When the [Ti(OH)3(H2O)3]⁺/⁰ couple in water is calculated with PBE0-D3(BJ)/SMD//B3LYP-D4 with no outer waters and a literature proton hydration energy (remark: the same calculation in ωB97M-V/SMD missed its lab check; the method's mean absolute error on like measurements is 0.38 V), the standard electrode potential relative to the standard hydrogen electrode (SHE) is -0.80 V.
When the Pt_Si–O_i pair in Si (charge -1, spin 1/2, about Cs symmetry, nucleus: Si with 4 Si at 2.35 to 2.37 Å, 3.81 Å from the atom with the most spin, mean of 2 alike) is calculated with DD-PBE0 on HSE06 geometries (remark: sensitive to the k-mesh), the site spin magnetisation (Voronoi-cell integration) is 0.041 electrons.